DFT results

| Crystal | Method | Remark | Result |
|---|---|---|---|
| gas-phase reaction SiH3(OiPr) → SiH2 + iPrOH | PBE0-D3(BJ) | - | magnitude of the transition state's imaginary frequency 1558 cm-1; Si-H distance in the transition state (breaking bond) 1.629 Å; Si-O distance in the transition state (breaking bond) 1.851 Å; O-H distance in the transition state (forming bond) 1.259 Å |
| gas-phase reaction B(NHMe)3 → BH(NHMe)2 + HN=CH2 | PBE0-D3(BJ) | - | magnitude of the transition state's imaginary frequency 403 cm-1; C-H distance in the transition state (breaking bond) 1.882 Å; B-N distance in the transition state (breaking bond) 1.760 Å; B-H distance in the transition state (forming bond) 1.267 Å |
| the gas-phase reaction Hf(NEtMe)(OMe)3 → Hf(NHMe)(OMe)3 + C2H4 | PBE0-D3(BJ) | - | magnitude of the transition state's imaginary frequency 914 cm-1; C-H distance in the transition state (breaking bond) 1.728 Å; N-C distance in the transition state (breaking bond) 1.547 Å; N-H distance in the transition state (forming bond) 1.142 Å |
| gas-phase reaction TaCl5 + H2S → TaCl4(SH) + HCl | PBE0-D3(BJ) | - | magnitude of the transition state's imaginary frequency 286 cm-1; S-H distance in the transition state (breaking bond) 1.767 Å; Ta-Cl distance in the transition state (breaking bond) 2.714 Å; Cl-H distance in the transition state (forming bond) 1.457 Å; Ta-S distance in the transition state (forming bond) 2.538 Å |
| gas-phase reaction Si2Cl6 + HF → Si(SiCl3)FCl2 + HCl | PBE0-D3(BJ) | - | magnitude of the transition state's imaginary frequency 438 cm-1; F-H distance in the transition state (breaking bond) 1.099 Å; Si-Cl distance in the transition state (breaking bond) 2.421 Å; Cl-H distance in the transition state (forming bond) 1.587 Å; Si-F distance in the transition state (forming bond) 1.856 Å |
| gas-phase reaction SiH3(NEtMe) → SiH3(NHMe) + C2H4 | PBE0-D3(BJ) | - | magnitude of the transition state's imaginary frequency 951 cm-1; C-H distance in the transition state (breaking bond) 1.756 Å; N-C distance in the transition state (breaking bond) 1.598 Å; N-H distance in the transition state (forming bond) 1.128 Å |
| the gas-phase reaction Zn(NHtBu)2 → Zn(NH2)(NHtBu) + Me2C=CH2 | PBE0-D3(BJ) | - | magnitude of the transition state's imaginary frequency 1062 cm-1; C-H distance in the transition state (breaking bond) 1.710 Å; N-C distance in the transition state (breaking bond) 1.587 Å; N-H distance in the transition state (forming bond) 1.134 Å |
| gas-phase reaction Zr(NMe2)3(NEtMe) → ZrH(NMe2)3 + MeN=CHMe | PBE0-D3(BJ) | - | magnitude of the transition state's imaginary frequency 128 cm-1; C-H distance in the transition state (breaking bond) 2.116 Å; Zr-N distance in the transition state (breaking bond) 2.499 Å; Zr-H distance in the transition state (forming bond) 1.956 Å |
| gas-phase reaction LaMe3 + NH3 → LaMe2(NH2) + CH4 | PBE0-D3(BJ) | - | magnitude of the transition state's imaginary frequency 1294 cm-1; N-H distance in the transition state (breaking bond) 1.302 Å; La-C distance in the transition state (breaking bond) 2.657 Å; C-H distance in the transition state (forming bond) 1.481 Å; La-N distance in the transition state (forming bond) 2.441 Å |
| gas-phase reaction GeCl3(NEtMe) → GeCl3(NHMe) + C2H4 | PBE0-D3(BJ) | - | magnitude of the transition state's imaginary frequency 1044 cm-1; C-H distance in the transition state (breaking bond) 1.757 Å; N-C distance in the transition state (breaking bond) 1.590 Å; N-H distance in the transition state (forming bond) 1.130 Å |
| gas-phase reaction Al(MeCp)I2 → AlHI2 + cyclo[C(CH2)CHCHCHCH] | PBE0-D3(BJ) | a bond opens before this saddle, over an unknown barrier | magnitude of the transition state's imaginary frequency 382 cm-1; C-H distance in the transition state (breaking bond) 1.969 Å; Al-C distance in the transition state (breaking bond) 2.43 Å; Al-H distance in the transition state (forming bond) 1.638 Å |
| the gas-phase reaction cyclo[C(CH(CH3)2)CH2CH2C(CH3)CHCH] → cyclo[C(C(CH3)2)CH2CHC(CH3)CHCH] + H2 | PBE0-D3(BJ) | - | magnitude of the transition state's imaginary frequency 2775 cm-1; shortest C-H distance in the transition state (breaking bond) 1.523 Å; longest C-H distance in the transition state (breaking bond) 1.528 Å; H-H distance in the transition state (forming bond) 1.01 Å |